First-principles data

- Co(C2H4)(g) dissociating to Co(g) and C2H4(g): ωB97M-V//ωB97X-D3(BJ) (remark: not checked against measurements; the double hybrid and the other functionals disagree; a ground state's spin is unsure; spin-contaminated) bond dissociation energy (BDE) at 0 K 0.80 eV
- the gas-phase dissociation SiMe2F → SiMe2 + F: B2GP-PLYP-D3(BJ)//ωB97X-D3(BJ) (remark: not checked against measurements) bond dissociation energy (BDE) at 0 K 5.55 eV
- gas-phase dissociation Ru(allyl)I(CO)2 → RuI(CO)2 + allyl: B2GP-PLYP-D3(BJ)//ωB97X-D3(BJ) (remark: not checked against measurements) bond dissociation energy (BDE) at 0 K 2.71 eV
- dissociation of SnO(OH) into Sn(OH) and O in the gas phase: PBE0-D3(BJ)//ωB97X-D3(BJ) (remark: not checked against measurements) bond dissociation energy (BDE) at 0 K 3.50 eV
- dissociation of PtOF into PtO and F in the gas phase: ωB97M-V//ωB97X-D3(BJ) (remark: not checked against measurements; a ground state's spin is unsure) bond dissociation energy (BDE) at 0 K 4.03 eV
- gas-phase dissociation ZrMe(OMe) → ZrMe + OCH3: ωB97M-V//ωB97X-D3(BJ) (remark: not checked against measurements; a ground state's spin is unsure) bond dissociation energy (BDE) at 0 K 4.87 eV
- gas-phase dissociation EtCOOH → CH2C(O)OH + CH3, parent molecule: propionic acid: CCSD(T)//ωB97X-D3(BJ) (remark: not checked against measurements) bond dissociation energy (BDE) at 0 K 3.68 eV
- the gas-phase dissociation BH2Et → BHEt + H: ωB97M-V//ωB97X-D3(BJ) (remark: not checked against measurements) bond dissociation energy (BDE) at 0 K 4.47 eV
- the gas-phase dissociation BCl2(OH) → BCl(OH) + Cl: B2GP-PLYP-D3(BJ)//ωB97X-D3(BJ) (remark: not checked against measurements) bond dissociation energy (BDE) at 0 K 5.06 eV
- gas-phase dissociation TiCpH → TiH + Cp: r2SCAN-D4//ωB97X-D3(BJ) (remark: not checked against measurements) bond dissociation energy (BDE) at 0 K 4.16 eV
- gas-phase dissociation SnMe2(SiH3) → SnMe2 + SiH3: CCSD(T)//ωB97X-D3(BJ) (remark: not checked against measurements) bond dissociation energy (BDE) at 0 K 1.60 eV
- dissociation of MoHCl2 into MoCl2 and H in the gas phase: B2GP-PLYP-D3(BJ)//ωB97X-D3(BJ) (remark: not checked against measurements) bond dissociation energy (BDE) at 0 K 2.42 eV
- gas-phase dissociation SnMe3(NHtBu) → SnMe2(NHtBu) + CH3: ωB97M-V//ωB97X-D3(BJ) (remark: not checked against measurements) bond dissociation energy (BDE) at 0 K 2.88 eV
- gas-phase dissociation RuCpMe(CO)2 → RuCpMe(CO) + CO: B2GP-PLYP-D3(BJ)//ωB97X-D3(BJ) (remark: not checked against measurements) bond dissociation energy (BDE) at 0 K 2.33 eV
- dissociation of CHF2Br into CHF2 and Br in the gas phase: r2SCAN-D4//ωB97X-D3(BJ) (remark: not checked against measurements) bond dissociation energy (BDE) at 0 K 2.89 eV
- reaction WCl3(NH2)(g) → WCl3(g) + NH2(g): CCSD(T)//ωB97X-D3(BJ) (remark: not checked against measurements) bond dissociation energy (BDE) at 0 K 3.55 eV
- gas-phase dissociation IrCp(CO)(NH3) → Ir(CO)(NH3) + Cp: ωB97M-V//ωB97X-D3(BJ) (remark: not checked against measurements) bond dissociation energy (BDE) at 0 K 2.93 eV
- the gas-phase dissociation WBr2 → WBr + Br: CCSD(T)//ωB97X-D3(BJ) (remark: not checked against measurements) bond dissociation energy (BDE) at 0 K 3.86 eV
- gas-phase dissociation Ni(CO)(CNMe) → Ni(CNMe) + CO, CNMe: methyl isocyanide: ωB97M-V//ωB97X-D3(BJ) (remark: not checked against measurements) bond dissociation energy (BDE) at 0 K 1.95 eV
- gas-phase dissociation AlCl2(OEt) → AlCl(OEt) + Cl: PBE0-D3(BJ)//ωB97X-D3(BJ) (remark: not checked against measurements) bond dissociation energy (BDE) at 0 K 4.90 eV
- dissociation of Si2H5 into SiH3SiH and H in the gas phase: ωB97M-V//ωB97X-D3(BJ) (remark: not checked against measurements) bond dissociation energy (BDE) at 0 K 2.91 eV
- gas-phase dissociation SiH3(NEtMe) → SiH2(NEtMe) + H: B2GP-PLYP-D3(BJ)//ωB97X-D3(BJ) (remark: not checked against measurements) bond dissociation energy (BDE) at 0 K 3.69 eV
- the gas-phase dissociation SnMe2(NH2)2 → SnMe2(NH2) + NH2: CCSD(T)//ωB97X-D3(BJ) (remark: not checked against measurements) bond dissociation energy (BDE) at 0 K 3.28 eV
- gas-phase dissociation SiMe3(iPr) → SiMe3 + iPr: B2GP-PLYP-D3(BJ)//ωB97X-D3(BJ) (remark: not checked against measurements) bond dissociation energy (BDE) at 0 K 3.54 eV
- the gas-phase dissociation BH(NMe3) → B(NMe3) + H: B2GP-PLYP-D3(BJ)//ωB97X-D3(BJ) (remark: not checked against measurements; a ground state's spin is unsure) bond dissociation energy (BDE) at 0 K 3.56 eV
- the gas-phase dissociation SnCl3(NiPr2) → SnCl2(NiPr2) + Cl: r2SCAN-D4//ωB97X-D3(BJ) (remark: not checked against measurements) bond dissociation energy (BDE) at 0 K 3.13 eV
- gas-phase dissociation In(NMe2)2 → In(NMe2) + NMe2: CCSD(T)//ωB97X-D3(BJ) (remark: not checked against measurements) bond dissociation energy (BDE) at 0 K 0.64 eV
- Lu(OH)(g) dissociating to Lu(g) and OH(g): CCSD(T)//ωB97X-D3(BJ) (remark: not checked against measurements; an atom's spin-orbit lowering may be too small) bond dissociation energy (BDE) at 0 K 6.06 eV
- gas-phase dissociation HfCpCl → HfCl + Cp: PBE0-D3(BJ)//ωB97X-D3(BJ) (remark: not checked against measurements; a ground state's spin is unsure) bond dissociation energy (BDE) at 0 K 4.70 eV
- reaction Mo(CO)4(NH3)(g) → Mo(CO)4(g) + NH3(g): PBE0-D3(BJ)//ωB97X-D3(BJ) (remark: not checked against measurements) bond dissociation energy (BDE) at 0 K 1.27 eV
- dissociation of C2H5Br into C2H5 and Br in the gas phase, parent molecule: bromoethane: ωB97M-V//ωB97X-D3(BJ) (remark: not checked against measurements) bond dissociation energy (BDE) at 0 K 2.91 eV
- gas-phase dissociation Fe(CO)4(CNMe) → Fe(CO)3(CNMe) + CO, CNMe: methyl isocyanide: PBE0-D3(BJ)//ωB97X-D3(BJ) (remark: not checked against measurements; the double hybrid and the other functionals disagree; a ground state's spin is unsure) bond dissociation energy (BDE) at 0 K 1.60 eV